| compound | system | method | remark | result |
|---|---|---|---|---|
| alpha-Al2O3 | Ge substituting for Al paired with Mg substituting for Al, charge 0, atom: Mg with 6 O at 1.93 to 2.13 Å, part of the defect | PBEsol ΔSCF on r2SCAN geometries | such values missed their lab check, which had only other elements; the frozen core may make Mg's shifts 10 to 20% too large | ΔEB(Mg 2p) relative to Mg_Al (q = -1) 0.57 eV |
| reaction SiH3Cl* → SiH2Cl* + H* on Si-terminated CoSi2(111) precovered with 2.7 Me-amd per nm² | 1.49 nm² cell, Me-amd: N,N'-dimethylacetamidinate | optB88-vdW//rev-vdW-DF2 | the same calculation in rev-vdW-DF2 missed its lab check on clean surfaces' barriers; the layer has a lower arrangement that the search missed; the clean surface's cell may differ in width; DFT didn't follow the whole path; the clean surface's value is doubtful; it binds differently on the clean surface | difference in gas-referenced transition-state energy between the covered and clean surfaces (covered − clean) -0.40 eV |
| adsorbate-free wurtzite-structure ZnO(10-10) | ordered monolayer of the amine C8H19N (R-NH2 → RNH2*, R = octyl), 2-molecule cell, 3.98 molecules/nm² | optB88-vdW on rev-vdW-DF2 geometries | not checked against measurements | energy of reaction per attached molecule starting from the unfunctionalised substrate and the gas (negative if downhill) -2.29 eV |
| wurtzite GaN | Fe substituting for Ga paired with a F interstitial defect, M_tot = 4 μ_B at q = 0, M_tot = 5 μ_B at q = -1 | HSE | the same atoms are lower as another defect; such barriers missed their lab check, and real ones can be far lower | ΔEb for electron capture, q = 0 (classical, from potential energy curves along the configuration coordinate) 0.78 eV; Marcus barrier for electron capture in charge state 0 1.06 eV; hole capture barrier from Marcus theory (initial charge state -1) 0.03 eV |
| elementary step SiH3CH3* ⟶ CH3* + SiH3* on NiSi2(111) (Si termination) precovered with 5.2 CH2CHCH2/nm² | 1.15 nm² of surface per periodic cell | r2SCAN+rVV10//rev-vdW-DF2 | not checked against measurements; the surface itself rearranges; the layer has a lower arrangement that the search missed; the search may have missed a lower arrangement of the layer | reaction energy with each species adsorbed separately -0.12 eV |
| amorphous phase of In-Ga-Zn-O with 2:1:2 cation stoichiometry | In atom (bonded to 5 O and 1 H; to 5 O without the defect; 2.03 Å from the defect) at interstitial H (charge -1; as H on metal; nearest metals In at 1.8 Å, In at 2.0 Å, Zn at 2.4 Å, Zn at 2.7 Å and In at 3.2 Å) | LAK on r2SCAN geometries | such values missed their lab check, which had only other elements; a learned potential made the glass; usually not the lowest form at this charge | ¹¹⁵In NQCC (C_Q) -83 MHz |
| O_As point defect close to the Al2O3/In0.5Ga0.5As(001) interface, As-terminated on the In0.5Ga0.5As side | 4.4 Å into the In0.5Ga0.5As from interface 1, the upper As-terminated (001) face of In0.5Ga0.5As against Al2O3, at a site bonded to 2 Ga + 2 In, Fermi level at the VBM of In0.5Ga0.5As, against O2 molecules and grey As | HSE | one site in one model; includes a wider rearrangement of the stack; not checked against measurements | defect formation energy in charge state -1 0.22 eV |
| dissociation of adsorbed Si(CH3)(CHCH2) into adsorbed SiCH3 and CH2CH on Al/Cu-terminated η2-CuAl(001) (axis setting b < c < a) | - | r2SCAN+rVV10//rev-vdW-DF2 | not checked against measurements | reaction energy with each species adsorbed separately 0.40 eV |
| surface reaction CHCHCHCH_ads → CHCHCH_ads + CH_ads on Ni2Al3(10-11), Al termination | - | optB88-vdW//rev-vdW-DF2 | the same calculation in rev-vdW-DF2 missed its lab check | Ea from the adsorbed reactant 0.91 eV |
| α-cristobalite SiO2 (101) slab, NH2 coverage 4.9 nm⁻² | etch step (*O)3Si(NH2) + HF(g) + HF(g) → (*O)3SiF + HF(g) + NH3(g) (HF replacing NH2, with a second HF as the proton's relay), computational cell spanning 1.63 nm² in the surface plane | r2SCAN+rVV10 | not checked against measurements; the surface is metastable, as it has a lower form | combined adsorption energy E_ads of both molecules in the pre-reaction complex (negative if favourable) -1.53 eV; overall reaction energy (isolated reactants to isolated products) -0.71 eV; ΔE_rxn (separated reactants → separated products, best site found) -0.85 eV; reaction energy from separated reactants to adsorbed products -1.60 eV; energy cost of releasing both volatile products from the surface into the gas phase 0.89 eV |
| low-density a-InGaZnO4 (5.53 g/cm³) with interstitial H | +1 charge state, OH with O bonded to In×2 (2.18/2.25 Å), d(H···O) = 2.52 Å to the next O | r²SCAN | a learned potential made the glass; this method's wavenumbers just missed their lab check | harmonic ν(O-H) 3734 cm^-1; O–H bond length 0.967 angstrom; Bader charge of the hydrogen atom 0.57 e |
| 2H-AlN | Pd substituting for Al, charge 0, spin 3/2, about C3v symmetry, nucleus: Al with 4 N at 1.88 to 1.89 Å, 3.11 Å from the atom with the most spin, mean of 3 alike | PBEsol on HSE06 geometries | - | ²⁷Al quadrupolar coupling constant 2.20 MHz; site spin magnetisation (Voronoi-cell integration) 0.009 electrons |